First-principles data

Ti2VC3 (No. 164)
functional: PET-OMAD-S (machine-learned potential)
lowest zone-center optical phonon frequency (negative if imaginary): 195.2 cm-1